Calculated properties

We ran DFT (PBEsol) on Au6SiSr [R-3m, No. 166] and found that its enthalpy of formation is -0.28 eV atom⁻¹.
We ran MACE-MPA-0 (machine-learned potential) on V substituting for Mn in Mn2Pt9Sn [P4/mmm] (1 in 4) and found that its energy of substitution is -0.43 eV.
We ran r2SCAN meta-GGA on a (010)-oriented CrN3U2 surface [Immm, No. 71] (3.7 Å film) (remark: doubtful: it includes the strain energy of another functional's geometry) and found that its surface energy σ is 1.75 J/m^2.
When Sn substituting for P in KZnP [P63/mmc] (1 in 8) is calculated with RS-DDH, the calculated energy separation between the highest filled and lowest empty states is 0.000 eV.
When the (11-20) surface of ZrNbCGe [P-3m1] (6.5 Å film) is calculated with r2SCAN meta-GGA, the calculated energy gap is 0.00 eV.
We ran DFT-LDA on a (110)-oriented slab of O2RbSc (about 10 Å thick (on the ordered crystal's own axes), with Cs for the outermost Rb) and found that its IP is 4.19 eV.
We ran r2SCAN+SOC on Sr incorporated on the Ca sublattice (Sr_Ca) in CaCuIn2 [Cmcm, No. 63] (1 in 8) and found that its electronic density of states near the Fermi level (within about 0.4 eV) is 0.315 states/eV per atom.
When Ta3W4 [I4/mmm, No. 139] is calculated with PET-MAD-S 1.6 (machine-learned potential), the elastic stiffness constant C44 is 95.85 GPa, the ν_H is 0.297, the isotropic aggregate V_P is 4.125 km/s, the isotropic aggregate V_S is 2.217 km/s and the θ_D from elastic constants is 288.0 K.
When Hf3P [Cmcm, No. 63] is calculated with DFT (PBEsol), the electronic density of states near the Fermi level (within about 0.4 eV) is 0.695 states/eV per atom.
When a neutral Al interstitial (Al_i) in AlGd3MgS7 [P6_3, No. 173] (24-atom cell) is calculated with r2SCAN meta-GGA, the total magnetic moment per cell is 43 μB and the maximum atom-resolved spin moment is 7.207 μB.
When ω-titanium is calculated with HSE06 hybrid DFT, the electronic density of states near the Fermi level (within about 0.4 eV) is 0.631 states/eV per atom.
When Ca4IrZn [C2/c, No. 15] is calculated with DFT (PBEsol), the enthalpy of formation is -0.22 eV atom⁻¹.